First-principles data

LDA run on GeSi3 (P-4m2), +0.8% uniaxial strain along [100] finished: computed direct band gap = 0.403 eV